| compound | symmetry | system | theory | remark | highest zone-center phonon [cm-1] |
|---|---|---|---|---|---|
| TlAlO₂ | Ima2 | - | MACE-MPA-0 (machine-learned potential) | without LO-TO splitting | 802 |
| Nb₈Re | I4/mmm | - | GFN1-xTB (tight binding) | without LO-TO splitting | 180 |
| Au₂CuIn | P4/mmm | - | PBEsol | without LO-TO splitting | 163 |
| MgPbSnS₃ | P3m1 | - | MACE-MPA-0 (machine-learned potential) | without LO-TO splitting | 285 |
| CaK₂I₄ | C2/m | - | r²SCAN | without LO-TO splitting | 181 |
| Li₄HfS₄ | I-42m | - | WC | without LO-TO splitting | 446 |
| Ga7P2N2Sb3 | R3m | - | PET-OMat-S (machine-learned potential) | without LO-TO splitting | 585 |
| Ca₂LuAgTe₄ | P2/m | - | PET-MAD-S 1.6 (machine-learned potential) | without LO-TO splitting | 207 |
| CuHg₂AlSe₄ | I-42m | - | PET-OMat-S (machine-learned potential) | without LO-TO splitting | 319 |
| Ca₂GeSe₄ | Cmmm | - | SevenNet-l3i5 (machine-learned potential) | without LO-TO splitting | 228 |
| HfZr₃Pb₂As₂ | P3m1 | - | HSE06 | without LO-TO splitting | 269 |
| Co4Cu | I4/m | - | MACE-MPA-0 (machine-learned potential) | without LO-TO splitting | 230 |
| Rb₂AuBi | Cmcm | - | PBEsol | without LO-TO splitting | 151 |
| C₃H₆N₈ | P-1 | at p = 0.5 GPa | PET-OMAD-S+D3(BJ) (machine-learned potential) | without LO-TO splitting | 3341 |
| La₂RhCuB₂N₂ | P-4m2 | - | PBEsol | without LO-TO splitting | 1020 |
| Zn₂GaAl | C2/m | - | PET-MAD-S 1.6 (machine-learned potential) | without LO-TO splitting | 265 |
| NiCuGaAl | F-43m | - | PBEsol | without LO-TO splitting | 287 |
| ScNbMn4 | P4/mmm | - | PET-OMat-S (machine-learned potential) | without LO-TO splitting | 290 |
| Cr3Si | Fm-3m | - | LDA | without LO-TO splitting | 400 |
| YBi (yttrium bismuthide) | Pm-3m | - | PET-OMat-S (machine-learned potential) | without LO-TO splitting | 92 |
| Ag₃HfH₇ | Fmm2 | - | SevenNet-l3i5 (machine-learned potential) | doubtful: it relaxed to a cell whose proportions differ from the given one's by over 8%; without LO-TO splitting | 1650 |
| SrGaAlS₄ | P4/nbm | - | PET-OMat-S (machine-learned potential) | without LO-TO splitting | 469 |
| Ag2ZnSiSe2Te2 | C2 | - | MACE-MPA-0 (machine-learned potential) | without LO-TO splitting | 346 |
| Cs₂SeS₂ | Cmc2₁ | - | SevenNet-0 (machine-learned potential) | without LO-TO splitting | 341 |
| Co₅Cu₃ | Pmm2 | - | PET-OMat-S (machine-learned potential) | without LO-TO splitting | 280 |
| hcp copper | - | biaxial ε∥ = +3%, (0001) plane | GFN1-xTB (tight binding) | without LO-TO splitting | 154 |
| Zr₃CoSi₃ | C2/m | - | PET-OMat-S (machine-learned potential) | without LO-TO splitting | 412 |
| C₁₄H₁₀In₂Cl₄O₄ | P-1 | - | rVV10 | doubtful: it relaxed to a cell whose proportions differ from the given one's by over 8%; without LO-TO splitting | 3123 |
| TiGeO4 | Cmmm | - | PBEsol | without LO-TO splitting | 799 |
| C6H6In2F2O4 | P-1 | - | SevenNet-0+D3(BJ) (machine-learned potential) | without LO-TO splitting | 3310 |
| C₂H₃P | Cmc2₁ | at p = 3 GPa | vdW-DF-C09 | without LO-TO splitting | 2879 |
| COSe | R3m | biaxial ε∥ = +4.5%, (10-10) plane | r2SCAN+D3(BJ) | without LO-TO splitting | 2014 |